Calculations on Mo substituting for Cr in HfCrRuAl (F-43m) (1 in 8) with r²SCAN+rVV10 yield a ΔE_sub of 0.96 eV. With r2SCAN, we obtain for Ti5RhPd4 (P4/mmm) a density of electronic states g(E) within roughly 0.4 eV on either side of the Fermi level of 1.143 states/eV per atom. Calculations on the TaWMo3 (010) surface (#8) (d_slab = 6.7 Å) with PBEsol yield a density of electronic states g(E) within roughly 0.2 eV on either side of the Fermi level of 0.970 states/eV per atom. With WC, we obtain for Y_Hf in tetragonal strontium hafnium oxide (#140) (1 out of 6) (remark: doubtful: the cell's symmetry or starting geometry may have kept it from a lower structure) a largest local spin magnetic moment μ_spin of 0.232 Bohr magnetons. Calculations on InAl4As3Sb2 (#44) with PBEsol (remark: doubtful) yield an orientationally averaged electronic relative permittivity εr,∞ of 11.90 and an orientationally averaged refractive index in the long-wavelength limit of 3.450. Calculations on Er_Y in Y2HfP3 (#164) (1 out of 8) with r2SCAN yield a ΔE_sub of 0.41 eV. With vdW-DF2, we obtain for the magnesium orthogermanate (001) surface (#70) (d_slab = 5.4 Å) (remark: doubtful: it includes the strain energy of another functional's geometry) a surface formation energy of 0.98 J/m^2. Calculations on the WRu2 (001) surface (#141) (d_slab = 17.6 Å) with r²SCAN+rVV10 yield a density of electronic states g(E) within roughly 0.2 eV on either side of the Fermi level of 0.782 states/eV per atom. Calculations on the Pd6Sb2P (10-10) surface (#189) (d_slab = 12.0 Å) with optB88-vdW yield a density of electronic states g(E) within roughly 0.2 eV on either side of the Fermi level of 0.459 states/eV per atom. Calculations on La_Sr in Sr2MgAg (#225) (1 out of 16) with rMS-RPBEl yield a density of electronic states g(E) within roughly 0.4 eV on either side of the Fermi level of 0.832 states/eV per atom. With HSE06, we obtain for the manganese fluorotitanate (001) surface (#225) (d_slab = 4.0 Å) a surface formation energy of 0.34 J/m^2. Calculations on ScCoFeGe2 (#119) with SevenNet-l3i5 (machine-learned potential) yield a heat of formation of -0.51 eV atom⁻¹. With r2SCAN, we obtain for Ni_Al (site 1 of 2) in WPt12Al3 (#123) (1 out of 6) a density of electronic states g(E) within roughly 0.4 eV on either side of the Fermi level of 0.621 states/eV per atom, a spin polarization near the Fermi level of -13.39 %, a total spin magnetic moment of the cell of 2.096 Bohr magnetons and a largest local spin magnetic moment μ_spin of 1.169 Bohr magnetons. Calculations on PbFAt (#129) with MGGAC yield a directionally averaged hole effective mass (harmonic mean) of 0.765 mₑ. With PBEsol, we obtain for Gd_Ti in β-dibarium titanate (1 out of 4) an average of the 4 shortest interatomic distances from the doping site of 2.187 Å and a ΔV_atom/V_atom of 0.949 %. With MACE-MPA-0 (machine-learned potential), we obtain for Fe4Pt (#87) a heat of formation of -0.06 eV atom⁻¹.